Formula	Method	Remark	Thermodynamic threshold (T = 0 K) [eV]
the gas-phase ion-pair formation e⁻ + RhI3 → RhI2⁺ (rearranged) + I⁻ + e⁻	PBE0-D3(BJ)//ωB97X-D3(BJ)	not checked against measurements; a ground state's spin is unsure	7.38